First-principles data

[r2SCAN+rVV10] orthorhombic Zr6ZnN4 in Cmcm, No. 63: shear modulus = 112 GPa, Young's modulus = 282 GPa
[r2SCAN+rVV10] LiMgVO4 in Cmcm: shear modulus = 62 GPa, Young's modulus = 156 GPa
[r2SCAN+rVV10] Hg2InBi5 in Cm: shear modulus = 8 GPa, Young's modulus = 22 GPa
[r2SCAN+U] triclinic Nb8InCo7La8Ca8O48 in P1, No. 1: shear modulus = 66 GPa, Young's modulus = 173 GPa
[r²SCAN] triclinic Cu3MnSi8P12 in P1, No. 1: shear modulus = 49 GPa, Young's modulus = 126 GPa
[r2SCAN+rVV10] orthorhombic Zn2TeS in Pna2_1, No. 33: shear modulus = 29 GPa, Young's modulus = 77 GPa
[r²SCAN] B2 MgLa: shear modulus = 21 GPa, Young's modulus = 52 GPa
[r2SCAN+U] 4H-MnBaO3 in P6_3/mmc, No. 194: shear modulus = 83 GPa, Young's modulus = 206 GPa
[r²SCAN] triclinic Al4Ag5 in P-1, No. 2: shear modulus = 45 GPa, Young's modulus = 118 GPa
[r2SCAN+rVV10] InSn3Sb in P21/m: shear modulus = 10 GPa, Young's modulus = 29 GPa
[r²SCAN] orthorhombic FeTiB3 in Cmcm, No. 63: shear modulus = 221 GPa, Young's modulus = 506 GPa
[r²SCAN] cubic Ta3HfC4 in Pm-3m, No. 221: shear modulus = 229 GPa, Young's modulus = 553 GPa